At the DFT-LDA level, a film with its surfaces parallel to the (110) planes of InAs (ca. 9 Å thick, outermost arsenic exchanged for antimony) shows an electron affinity of 4.11 eV. According to GGA-PBE, ZrSnH3 (Cmcm) has a volume of 12.0 Å³/atom. At the r2SCAN+rVV10 level, Pt3NiSiGe3 (Pm) shows a formation energy of -0.48 eV/atom. According to DFT-LDA, the (0 0 1) surface of FeB-type LaSi (Pnma, No. 62) (8.9 Å thick) has a density of states within about 0.2 eV of the Fermi level of 0.971 states/eV per atom. According to GGA-PBE, Na2SeO4 (Fddd, No. 70) (remark: doubtful) has a hole mass (harmonic mean over directions) of 3.752 m_e. At the GGA-PBE level, GeSi3C3Sn (P3m1, No. 156) shows a lattice constant a of 3.396 Å and a lattice constant c of 11.48 Å. At the PET-OMat-S+D3(BJ) (machine-learned potential) level, Bi2Te2Se (R-3m, No. 166) shows a volume of 31.6 Å³/atom. At the vdW-DF level, the (11-20) surface of SiC (P-6m2, No. 187) (7.7 Å thick) shows an electron affinity of 4.31 eV. As measured, SiC (4H, P63mc) has an electron affinity of 3.7 eV (approximate).